DFT results

Bi at a Σ3(110) twist GB in bcc Mo, solute coverage of one atom per 0.84 nm²; RPBE (remark: the same calculation in r2SCAN missed its lab check); min E_seg vs. substitutional solute in bulk Mo (E_seg < 0: segregation favored): -0.31 eV